palladium nickel silicide (PdNi3Si4) (Pm) was studied in PET-OMat-S (machine-learned potential), where its bulk modulus equals 158 GPa.
Within MACE-MPA-0 (machine-learned potential), Ti6GaAlC2 (P4/mmm) is found to have a bulk modulus of 159 GPa.